With scalar-relativistic MP2, we obtain for a free pair of neutral scandium and iodine atoms (lowest electronic state found, head-on collision, by centre-of-mass energy) (remark: not checked against measurements) a minimum internuclear distance at a collision energy of 1 eV of 1.971 Å, a minimum internuclear distance at a collision energy of 3 eV of 1.892 Å, a minimum internuclear distance at a collision energy of 10 eV of 1.718 Å, a minimum internuclear distance at a collision energy of 30 eV of 1.479 Å, a minimum internuclear distance at a collision energy of 100 eV of 1.159 Å and a minimum internuclear distance at a collision energy of 300 eV of 0.872 Å.

With transition-state theory on HSE06-D3(BJ)//r2SCAN+rVV10, we obtain for the reaction N-H* + PCl3 → N-PCl2* + HCl on NH2/OH/NH-terminated amorphous Si2N2O (1.7, 3.4 and 3.4 groups/nm², respectively) (1.18 nm² cell, gas at 10 Pa) (remark: r2SCAN+rVV10 missed its lab check on sticking probabilities; its edge-sharing tetrahedra may be unusually reactive; one patch of a glass that a learned potential made; the adsorbed by-product has given its proton to another atom; the saddle covers only part of the step; the slab has a lower form) a lg(r_net / s⁻¹) per site, competing pathways excluded, T = 150 °C of -6.6, a lg(r_net / s⁻¹) per site, competing pathways excluded, T = 250 °C of -5.6, a lg(r_net / s⁻¹) per site, competing pathways excluded, T = 350 °C of -4.8 and a lg(r_net / s⁻¹) per site, competing pathways excluded, T = 450 °C of -4.3.

Calculations on an O atom (bonded to 2 Ga and 1 Zn at 1.81 to 2.09 Å) in InGaZnO4 (amorphous, low density, 5.24 g/cm³) (defect-free, quenched sample 1) with r2SCAN (remark: such values missed their lab check; a learned potential made the glass) yield a ¹⁷O C_Q of 5.39 MHz and an electric-field-gradient (EFG) asymmetry η of 0.66.

With ωB97M-V//ωB97X-D3(BJ), we obtain for the gas-phase dissociation SiHClBr⁻ → SiHCl + Br⁻ (remark: not checked against measurements) a 0 K dissociation energy of 1.78 eV.

With B2GP-PLYP-D3(BJ)//ωB97X-D3(BJ), we obtain for the gas-phase dissociative electron attachment e⁻ + SiH2Br → SiH2 + Br⁻ (remark: not checked against measurements) a thermodynamic threshold (T = 0 K) of -0.18 eV.

With PBEsol ΔSCF on r2SCAN+rVV10 geometries, we obtain for a surface N atom (bonded to 3 Al, and to Si of the adsorbate; 0.1 Å above the adsorbate-free surface's top heavy atom) beside reacted SiH2Cl2 (split into ClH2Si (on Al and N) and Cl (on Al)) on clean (10-10) surface of AlN (coverage 1.08 per nm²) (remark: its lab check passed, but had no case like this; other products may be lower) a N 1s BE (vs. E_vac of the adsorbate-free surface, one-point calibration to experiment) of 402.53 eV and a nitrogen 1s core-electron binding energy shift (ΔCEBE) from the same level in the substrate of 1.18 eV.

Calculations on vacant O site in amorphous In–Ga–Zn oxide (In:Ga:Zn = 5:1:6) (mean over sites) with DD-PBE0 + transition-state theory with r2SCAN prefactors (remark: a learned potential made the glass; not checked against measurements; only 10 of 28 sites gave a value; in r2SCAN it would probably ionise first at most sites; a larger cell would probably lower r2SCAN's barrier at most sites) yield a log10 rate constant (s⁻¹) at 100 °C for the lowest-barrier vacancy migration step, q = 0 of -11.5, a log10 rate constant (s⁻¹) at 250 °C for the lowest-barrier vacancy migration step, q = 0 of -4.2 and a log10 rate constant (s⁻¹) at 400 °C for the lowest-barrier vacancy migration step, q = 0 of -0.2.

Calculations on the reaction O-H* + SiH3(NiPr2) → O-SiH3* + HNiPr2 (SiH3(NiPr2) = (diisopropylamino)silane) on methyl-terminated amorphous SiO2 with residual OH (2.8 Si-CH3 and 1.4 OH per nm²), a model of SiOCH (1.45 nm² cell) with r2SCAN+rVV10 (remark: one patch of a glass that a learned potential made; the slab may have a lower form) yield a d(Si–O) of the new bond in the product of 1.64 Å.

Calculations on oxygen-deficient ferroelectric o-phase Hf0.25Zr0.75O2 (Pca2_1), uncompensated, O-site vacancy fraction 6.25% (stress-free, one quasi-random Zr24Hf8O60 cell, uniform polarization reversal with oxygen crossing the cation planes, through Pbcm) with r2SCAN (remark: the same calculation in r2SCAN+rVV10 missed its lab check; real films switch at far lower fields) yield a forward intrinsic coercive field (maximum-slope estimate from the switching path) of 13.6 MV/cm and an Ec,int from the path's maximum slope, backward direction of 12.5 MV/cm.

Calculations on N in an interstitial site at the (101) twin boundary of MnP-structured NiSi (one solute atom per 1.01 nm²) with r2SCAN (remark: not checked against measurements; the fracture surfaces are metastable) yield a Rice-Wang change in work of separation per solute atom, solute at its most stable site on either fracture surface (negative if embrittling) of -1.40 eV, a ΔW_sep per unit area with the solute on its preferred fracture surface, at the most stable site of -0.22 J m⁻² and a segregation energy at the free surface for the solute in its preferred site on either fracture surface, zero at an interstitial site in bulk NiSi (negative = segregates) of -2.50 eV.

Calculations on the reaction RuCp2 → C10H9Ru* + H* (by C-H scission; RuCp2 = bis(cyclopentadienyl)ruthenium) at a full inhibitor layer of acetylacetone (enol) (bound by Hacac → C5H7O2* + ½ H2; 2.5 per nm²), less one molecule per cell, on clean Ru(0001) (1.57 nm² cell) with optB88-vdW//r2SCAN+rVV10 (remark: not checked against measurements) yield an energy of the transition state with respect to the separated reactants of -0.31 eV, a reaction barrier from the adsorbed state of 0.56 eV, a TS energy on the inhibited surface relative to that on the uninhibited surface, each at its best site of 1.25 eV and an energy of the adsorbed products relative to the separated reactants of -0.60 eV.

Calculations on an H atom (neighbours Ga at 1.62 Å (which has 3 O), Ga at 2.15 Å (2 O); nearest O at 2.58 and 2.76 Å) at an O vacancy holding one H (charge -1; as H on metal; the missing O was bonded to 3 Ga; nearest metals Ga at 1.8 Å, Ga at 2.2 Å, Ga at 2.4 Å, Ga at 2.8 Å and Zn at 3.2 Å) in amorphous In-Ga-Zn-O (In:Ga:Zn = 1:4:1) with r2SCAN (remark: such values missed their lab check, which had only other elements; a learned potential made the glass; it may ionize in a larger cell; metals trap two of the electrons, and in HSE06 such forms are almost never as stable as charge +1) yield a nuclear quadrupole coupling constant C_Q of ²H of 0.059 MHz and an electric-field-gradient (EFG) asymmetry η of 0.27.

Calculations on an aluminum interstitial (Al(i)) in indium nitride (InN) with HSE06 + a hydrogenic model with r2SCAN's band mass (remark: an unsure finite-size correction; a lower state may be missing; this method missed its lab check) yield a (+3/+2) thermodynamic transition level above the valence band edge of 0.63 eV, a (+3/+2) thermodynamic transition level below the conduction band edge of 0.05 eV, a (+2/+1) thermodynamic transition level above the valence band edge of 0.66 eV, a (+2/+1) thermodynamic transition level below the conduction band edge of 0.02 eV, a (+1/0) thermodynamic transition level above the valence band edge of 0.68 eV and a (+1/0) thermodynamic transition level below the conduction band edge of 0.00 eV.

Calculations on the gas-phase dissociative electron attachment e⁻ + CF3CF=CH2 → CF3⁻ + CH2=CF (parent molecule: 2,3,3,3-tetrafluoropropene) with CCSD(T)//ωB97X-D3(BJ) (remark: not checked against measurements) yield a thermodynamic threshold (T = 0 K) of 2.84 eV.

Calculations on CH3C(CH3)C(CH3)CH3_ads → CH3C(CH2)C(CH3)CH3_ads + H_ads on aluminum-terminated RuAl(100) with harmonic transition-state theory on r2SCAN+rVV10//rev-vdW-DF2 (remark: the same calculation in rev-vdW-DF2 missed its lab check on barriers) yield a 200 °C forward rate constant, log10(k/s⁻¹) of 2.7, a 300 °C forward rate constant, log10(k/s⁻¹) of 4.5, a 400 °C forward rate constant, log10(k/s⁻¹) of 5.7, a log10 of the reverse rate constant in s⁻¹ at 300 °C, per site at unit coverages of 0.1 and a log10 of the reaction probability per gas-surface collision at 300 °C of -10.6.

With r2SCAN, we obtain for the hydrogen–silicon complex (H(i)–Si(Hf)) in polar orthorhombic hafnium oxide in Pca2_1, No. 29 (in its lowest form at each charge) (remark: not checked against measurements) a lowest eigenvalue of the elastic dipole tensor in charge state -1, with the Fermi level at the VBM (positive for lattice expansion) of 8.7 eV, an intermediate principal double-force moment of the defect (elastic dipole, positive = expansive), charge -1, Fermi level at the top of the valence band of 9.5 eV and a highest principal component of the elastic dipole tensor, P_max (charge state -1, Fermi level at the valence band maximum, positive for expansion of the host) of 13.5 eV.

Calculations on the dissociation of gas-phase CF3NF2⁺ into NF2CF2⁺ and F (parent molecule: pentafluoromethylamine) with ωB97M-V//ωB97X-D3(BJ) (remark: not checked against measurements) yield a 0 K dissociation energy of 2.78 eV.

Calculations on the gas-phase reaction [InH]2 → 2 InH with a collision-limit estimate on r2SCAN-D4//PBE0-D3(BJ) (remark: not checked against measurements) yield a log10 of an upper bound on the high-pressure rate constant in s⁻¹ at 200 °C of 1.5, a log10 of an upper bound on the high-pressure rate constant in s⁻¹ at 300 °C of 3.9 and a log10 of an upper bound on the high-pressure rate constant in s⁻¹ at 400 °C of 5.7.

Calculations on O-site vacancy in 2:1 In:Ga amorphous oxide (cation atomic ratio) (180-atom sample no. 2) with r2SCAN + transition-state theory (remark: a learned potential made the glass; not checked against measurements; the highest saddle's energy is only estimated) yield an activation energy Ea for diffusion of the defect with charge +2 between 100 and 400 °C of 1.16 eV and a base-10 logarithm of the diffusivity prefactor D0 in cm²/s in the +2 charge state, 100–400 °C of -1.5.

With r2SCAN, we obtain for wurtzite-structure Ga0.75Sc0.25N with 8.33% of its cation sites occupied by Gd (stress-free, one quasi-random Ga32Sc12Gd4N48 cell, uniform polarization reversal through the layered hexagonal structure) (remark: the same calculation in r2SCAN+rVV10 missed its lab check; real films switch at far lower fields) a forward intrinsic coercive field (maximum-slope estimate from the switching path) of 22.9 MV/cm and an Ec,int from the path's maximum slope, backward direction of 22.4 MV/cm.

With r2SCAN+rVV10, we obtain for Hf0.5Zr0.5O2 in the antipolar Pbca structure, dual-substituted on the cation sublattice with 12.5% Al and 12.5% Nb (stress-free, one quasi-random Hf12Zr12Al4Nb4O64 cell) (remark: not checked against measurements) an energy relative to the polar orthorhombic Pca2_1 phase of 23.2 meV per formula unit.

With PBEsol + Kubo-Greenwood, we obtain for site-exchange disorder in tetragonal copper dialuminide (CuAl2) in I4/mcm, No. 140 (long-range order parameter 0.89, where 1 is ordered and 0 random, atoms at rest, averaged over directions) (remark: not checked against measurements) a residual (zero-temperature) resistivity of 7.3 micro-ohm cm.

With ωB97M-V/C-PCM//B3LYP-D4, we obtain for the transformation of CH3COOH + SiF(OH)2(OSiH3) into SiF(OH)2(OC(O)(CH3)) + SiH3(OH) with H2O as the solvent (undissociated molecules at 1 mol/L in pure water, no explicit solvent) (remark: checked against only a few measurements) a free-energy change ΔG from reactants to products at 25 °C of 32.2 kJ mol⁻¹.

With HSE06, we obtain for the carbon interstitial (C_i) in the vicinity of the SiO2–4H-SiC(11-20) interface (2.2 Å into the amorphous SiO2 from interface 1, bonded to 1 O + 1 Si at charge +2, bonded to 1 O + 2 Si at charge -2) (remark: one site in one model) a total spin magnetisation in charge state +1 of 1 μB, a C–O bond length, the shortest bond of the C atom, in charge state +1 of 1.163 Å, a partial charge of the carbon atom from intrinsic atomic orbitals, charge state +1 of -0.01 e and a maximum on-site spin moment from Hirshfeld partitioning, on O, charge state +1 of 0.36 μB.